{"compound": "otherwise H-covered Ge(001)-2×1", "system": "reaction SiH2Cl* → SiH* + HCl(g) (elimination from an adsorbed fragment; the group's Cl leaves with one of its own H atoms) at the two atoms of one dimer (Ge-SiH2Cl and Ge-H), 2.56 nm² cell", "method": "HSE06-D3(BJ)//r2SCAN+rVV10", "remark": "not checked against measurements", "E_rxn to fully separated products [eV]": 2.71, "energy of reaction to the adsorbed products (desorption not included) [eV]": 2.39, "desorption energy of the volatile product [eV]": 0.33}